Simulation summary

| Formula | Symmetry | System | Method | Remark | Seebeck coefficient at 900 K and a carrier concentration of 1e+18 cm⁻³ [uV/K] | Seebeck coefficient at 900 K and a carrier concentration of 1e+19 cm⁻³ [uV/K] | Seebeck coefficient at 900 K and a carrier concentration of 1e+20 cm⁻³ [uV/K] | Seebeck coefficient at 900 K and a carrier concentration of 1e+21 cm⁻³ [uV/K] |
|---|---|---|---|---|---|---|---|---|
| ScInS3 | P2_1/m, No. 11 | n-type conduction | HSE06+SOC | - | -735 | -536 | -340 | -154 |
| AlGeTe3 | P-31m, No. 162 | n-type conduction | r²SCAN+SOC | The undoped crystal's own electrons and holes change the coefficient by 10 μV/K or more up to 10¹⁸ per cm³ at 900 K, and the second set's often at heavier doping and lower temperature too. Those values hang on the gap, and on giving electrons and holes the same relaxation time. r2SCAN usually makes a gap too narrow. HSE06 gives these bands a gap of 1.39 eV | -698 | -521 | -326 | -145 |
| CdS | P6_3mc, No. 186 | p-type transport | r²SCAN+SOC | - | 733 | 534 | 338 | 157 |
| PdSi3P2 | P1 | electrons | r²SCAN+SOC | The undoped crystal's own electrons and holes change the coefficient by 10 μV/K or more up to 10¹⁸ per cm³ at 300 K, up to 10¹⁹ at 600 K and up to 10²⁰ at 900 K, and the second set's often at heavier doping and lower temperature too. Those values hang on the gap, and on giving electrons and holes the same relaxation time. r2SCAN usually makes a gap too narrow. HSE06 gives these bands a gap of 0.35 eV | -30 | -61 | -145 | -84 |